Simulation summary

At the GFN1-xTB (tight binding) level, cubic Sn5Ge3 (tin germanide) (P-43m) (+2.4% biaxial strain in the (001) plane) shows an energy difference ΔE with respect to the unstrained lattice of 6.895 meV atom⁻¹ and a mean in-plane stress (negative in compression) of 1.521 GPa.

According to MACE-MPA-0 (machine-learned potential), BeSO4 (I-4) (-3% uniaxial strain along [110], other dimensions held) has an energy difference ΔE with respect to the unstrained lattice of 1.873 meV atom⁻¹ and a stress along the uniaxial loading direction (positive for tension) of -1.570 GPa.